Calculated properties

Calculations on TaNb$_{2}$As (I-4, no. 82) with DFT-r2SCAN yield a L* of 79, an a* of 0.00, a CIELAB b* of 1 and a C* of 1. With DFT-r2SCAN, we obtain for Ti3Co4Ga (R-3m) an ε$_{2}$^inter(3 eV) of 28 and an ε$_{2}$^inter(5 eV) of 9.8. With DFT-r2SCAN, we obtain for Ni$_{2}$Rh$_{7}$ (P-31m, no. 162) a per-atom electron population of the occupied Ni(3d) states of 8.7, a barycentre of the filled part of the Ni 3d band referenced to the Fermi energy of -2.26 eV, a per-atom electron population of the occupied Rh(4d) states of 8.2 and a barycentre of the filled part of the Rh 4d band referenced to the Fermi energy of -3.09 eV. With DFT-r2SCAN, we obtain for Ta8Mo (I4/mmm) a shear modulus μ of 70.8 GPa, a modulus of elasticity of 191 GPa, a Poisson's ratio (μ) of 0.35, a theoretical density of 16.1 g/cm³, a bulk modulus of 210 GPa and an elastic anisotropy index Aᵁ of 0.01. With r2SCAN+U, we obtain for Rb$_{3}$ZnNi$_{2}$F$_{9}$ (P-3m1, no. 164) a magnetic moment per atom of 0.00 μ_B/atom. With r2SCAN+U, we obtain for VP$_{4}$O$_{12}$ (C2/m, no. 12) a nearest-neighbour bond length d(P–O) of 1.44 Å and a nearest-neighbour bond length d(V–O) of 1.83 Å. With DFT-r2SCAN, we obtain for Sc$_{2}$MnPt$_{3}$Si$_{4}$ (P-4m2, no. 115) a largest magnetic moment from the spin density integrated over an atomic sphere of 3.36 Bohr magnetons. With DFT-r2SCAN, we obtain for Y3Rh4Sn4 (Immm) a reflectance trough wavelength of 420 nm and a reflectivity at the bottom of the spectral dip of 37 %.